Calculated properties

Formula & Space group & System & experiment & Theory & Remark & Result \\
\hline
anatase TiO2 & I41/amd & - & refractive index 2.49 (anatase) & LAK & - & threshold energy for strong absorption (10 per micrometer) 3.354 eV; 589 nm reflectivity 19.75 %; n(589 nm) 2.600; k (589 nm) 0.000; n(193 nm) 1.969; k (193 nm) 0.976 \\
PdTeO$_3$ & P2$_1$/m, No. 11 & (001)-plane biaxial strain: +2%, cell clamped out of plane & - & GW (G₀W₀@r²SCAN) & - & threshold energy for strong absorption (10 per micrometer) 3.125 eV; 589 nm reflectivity 17.04 %; n(589 nm) 2.406; k (589 nm) 0.000; n(193 nm) 2.164; k (193 nm) 1.089 \\
RbKCdO$_2$ & I4mm, No. 107 & (001) plane strained biaxially by +3% & - & PBEsol & - & threshold energy for strong absorption (10 per micrometer) 2.965 eV; 589 nm reflectivity 13.12 %; n(589 nm) 2.136; k (589 nm) 0.008; n(193 nm) 1.475; k (193 nm) 0.697 \\
Ba$_2$CdSe$_2$F$_2$ & P$\bar{4}$m2, No. 115 & shear strain of +1.2% between the [100] and [001] directions & - & r2SCAN & - & threshold energy for strong absorption (10 per micrometer) 3.494 eV; 589 nm reflectivity 16.23 %; n(589 nm) 2.349; k (589 nm) 0.000; n(193 nm) 1.717; k (193 nm) 1.284 \\
CdHg$_3$Zn$_3$Te$_7$ & R3m, No. 160 & - & - & mTASK & - & threshold energy for strong absorption (10 per micrometer) 2.224 eV; 589 nm reflectivity 26.20 %; n(589 nm) 3.036; k (589 nm) 0.408; n(193 nm) 1.960; k (193 nm) 1.677 \\
silicon tetrachloride (SiCl$_4$) & I$\bar{4}$3m, No. 217 & 1.5 GPa & - & DD-r²SCANH & - & threshold energy for strong absorption (10 per micrometer) 10.15 eV; k (589 nm) 0.000; k (193 nm) 0.000 \\
InSiTe$_3$ & P$\bar{3}$1m, No. 162 & shear strain of +4.5% between the [11$\bar{2}$0] and [1$\bar{1}$00] directions & - & LDA & - & threshold energy for strong absorption (10 per micrometer) 1.216 eV; 589 nm reflectivity 41.93 %; n(589 nm) 3.995; k (589 nm) 1.602; n(193 nm) 0.983; k (193 nm) 2.320 \\
In2Al4PSb5 & P3m1 & - & - & r²SCAN+D4 & - & threshold energy for strong absorption (10 per micrometer) 2.381 eV; 589 nm reflectivity 35.25 %; n(589 nm) 3.908; k (589 nm) 0.235; n(193 nm) 0.951; k (193 nm) 2.367 \\
ordered Cs$_2$GeCl$_2$I$_{0.5}$Br$_{1.5}$ & Amm2, No. 38 & - & - & rSCAN & doubtful: the k-mesh, or the interpolation on it, may be too coarse & threshold energy for strong absorption (10 per micrometer) 2.137 eV; 589 nm reflectivity 20.62 %; n(589 nm) 2.601; k (589 nm) 0.373 \\
RbAlS$_2$ & P4$_2$/m, No. 84 & - & - & r2SCAN & - & threshold energy for strong absorption (10 per micrometer) 4.995 eV; 589 nm reflectivity 7.701 %; n(589 nm) 1.768; k (589 nm) 0.000; n(193 nm) 2.248; k (193 nm) 1.049 \\
Cd5MgSSe5 & P3m1 & - & - & PBE0 & - & threshold energy for strong absorption (10 per micrometer) 3.509 eV; 589 nm reflectivity 16.99 %; n(589 nm) 2.402; k (589 nm) 0.000; n(193 nm) 2.394; k (193 nm) 1.511 \\
silver indium telluride (AgInTe$_2$) & Pca2$_1$, No. 29 & - & AgInTe2 (chalcopyrite, I-42d): refractive index 3.4 & HSE06 & - & threshold energy for strong absorption (10 per micrometer) 1.728 eV; 589 nm reflectivity 33.03 %; n(589 nm) 3.322; k (589 nm) 1.079; n(193 nm) 1.685; k (193 nm) 2.132 \\
Ba$_3$ZnAs$_2$O & P4/mmm, No. 123 & 2 GPa & - & mTASK & - & threshold energy for strong absorption (10 per micrometer) 2.914 eV; 589 nm reflectivity 17.57 %; n(589 nm) 2.443; k (589 nm) 0.042; n(193 nm) 1.934; k (193 nm) 1.095 \\
bismuth germanate (Bi$_4$Ge$_3$O$_{12}$) & I4/mmm, No. 139 & +4.5% axial strain along [110] at fixed cross-section & unstrained Bi4Ge3O12 (phase not stated): refractive index 2.15 (scintillator, emission peak 480 nm) & HSE06+D3(BJ) & - & threshold energy for strong absorption (10 per micrometer) 4.903 eV; 589 nm reflectivity 16.30 %; n(589 nm) 2.354; k (589 nm) 0.000; n(193 nm) 2.976; k (193 nm) 1.615 \\
Bi$_2$AsS$_2$ & C2/m, No. 12 & - & - & r2SCAN & - & threshold energy for strong absorption (10 per micrometer) 1.590 eV; 589 nm reflectivity 40.92 %; n(589 nm) 4.380; k (589 nm) 0.844; n(193 nm) 0.944; k (193 nm) 2.203 \\
Cs3H2F & P-3m1 & - & - & evGW0@r²SCAN & - & threshold energy for strong absorption (10 per micrometer) 5.780 eV; 589 nm reflectivity 4.876 %; n(589 nm) 1.567; k (589 nm) 0.000; n(193 nm) 1.823; k (193 nm) 0.277 \\
cesium hexafluorotantalate (CsTaF$_6$) & R$\bar{3}$m, No. 166 & - & - & PBEsol & - & threshold energy for strong absorption (10 per micrometer) 6.696 eV; 589 nm reflectivity 4.449 %; n(589 nm) 1.535; k (589 nm) 0.000; n(193 nm) 2.014; k (193 nm) 0.007 \\
HBr$_3$ & P2$_1$/m, No. 11 & - & - & r²SCAN+D3(BJ) & - & threshold energy for strong absorption (10 per micrometer) 2.576 eV; 589 nm reflectivity 14.23 %; n(589 nm) 2.203; k (589 nm) 0.122; n(193 nm) 1.709; k (193 nm) 0.546 \\
MgCd$_2$SnS$_4$ & Imm2, No. 44 & - & - & r²SCAN+rVV10 & - & threshold energy for strong absorption (10 per micrometer) 2.119 eV; 589 nm reflectivity 26.75 %; n(589 nm) 3.066; k (589 nm) 0.460; n(193 nm) 1.728; k (193 nm) 1.463 \\
ST12 silicon & - & - & Si (Fd-3m): refractive index 3.42 (mid-infrared) & AM05 & - & threshold energy for strong absorption (10 per micrometer) 1.660 eV; 589 nm reflectivity 61.65 %; n(589 nm) 7.127; k (589 nm) 2.878; n(193 nm) 0.649; k (193 nm) 2.732 \\
Na2LiCu3C6 & R32 & on the lattice of Na2LiAu3C6 & - & PBEsol & - & threshold energy for strong absorption (10 per micrometer) 2.122 eV; 589 nm reflectivity 22.99 %; n(589 nm) 2.765; k (589 nm) 0.433; n(193 nm) 1.602; k (193 nm) 0.712 \\
thortveitite-type magnesium pyroarsenate & - & ε_[010] = -1%, uniaxial & - & PBEsol0 & - & threshold energy for strong absorption (10 per micrometer) 7.130 eV; 589 nm reflectivity 6.283 %; n(589 nm) 1.669; k (589 nm) 0.000; n(193 nm) 1.908; k (193 nm) 0.050 \\
KCO$_2$H & Cmcm, No. 63 & (100) plane strained biaxially by +1% & - & PBEsol & - & threshold energy for strong absorption (10 per micrometer) 5.565 eV; 589 nm reflectivity 5.479 %; n(589 nm) 1.611; k (589 nm) 0.000; n(193 nm) 1.483; k (193 nm) 0.675 \\
MgAsP & C222 & +2.25% shear strain between [001] and [010] & - & AK13 & - & threshold energy for strong absorption (10 per micrometer) 2.876 eV; 589 nm reflectivity 25.92 %; n(589 nm) 3.074; k (589 nm) 0.007; n(193 nm) 1.966; k (193 nm) 2.197 \\
Ag$_3$CuS$_2$ & I4$_1$/a, No. 88 & (001) plane strained biaxially by -1.6% & - & PBEsol & - & threshold energy for strong absorption (10 per micrometer) 1.637 eV; 589 nm reflectivity 41.73 %; n(589 nm) 4.081; n(193 nm) 1.736; k (193 nm) 1.727 \\
Cs$_2$H$_2$SSe & P$\bar{1}$, No. 2 & 1.5 GPa & - & r2SCAN & - & threshold energy for strong absorption (10 per micrometer) 4.427 eV; 589 nm reflectivity 10.54 %; n(589 nm) 1.961; k (589 nm) 0.000; n(193 nm) 2.011; k (193 nm) 0.905 \\
lead telluride (PbTe) & P6$_3$/mmc, No. 194 & +2% axial strain along [0001] at fixed cross-section & unstrained PbTe (Fm-3m): refractive index 5.48 (at 18520 nm) & HSE06 & - & threshold energy for strong absorption (10 per micrometer) 1.937 eV; 589 nm reflectivity 52.98 %; n(589 nm) 6.117; k (589 nm) 1.180; n(193 nm) 0.818; k (193 nm) 2.096 \\
NaCuSe & Cmme, No. 67 & (001) plane strained biaxially by +1% & - & HSE06 & - & threshold energy for strong absorption (10 per micrometer) 4.038 eV; 589 nm reflectivity 15.44 %; n(589 nm) 2.295; k (589 nm) 0.000; n(193 nm) 1.976; k (193 nm) 1.557 \\
HgBrI & Cmc2$_1$, No. 36 & 1 GPa & - & r²SCAN+D3(BJ) & - & threshold energy for strong absorption (10 per micrometer) 2.892 eV; 589 nm reflectivity 19.38 %; n(589 nm) 2.572; k (589 nm) 0.001; n(193 nm) 1.761; k (193 nm) 1.331 \\
orthorhombic perovskite yttrium scandate & - & ε_[100] = +1.5%, uniaxial & - & v2-sregTM & - & threshold energy for strong absorption (10 per micrometer) 5.002 eV; 589 nm reflectivity 14.16 %; n(589 nm) 2.207; k (589 nm) 0.000; n(193 nm) 2.603; k (193 nm) 1.228 \\
K$_2$CaPbBr$_6$ & Fm$\bar{3}$m, No. 225 & - & - & DSH & - & threshold energy for strong absorption (10 per micrometer) 6.083 eV; 589 nm reflectivity 7.040 %; n(589 nm) 1.722; k (589 nm) 0.000; n(193 nm) 2.667; k (193 nm) 0.425 \\
K$_2$NaYCl$_6$ & R$\bar{3}$, No. 148 & (0001) plane strained biaxially by -3% & - & PBEsol & - & threshold energy for strong absorption (10 per micrometer) 5.444 eV; 589 nm reflectivity 7.912 %; n(589 nm) 1.783; k (589 nm) 0.000; n(193 nm) 1.540; k (193 nm) 0.502 \\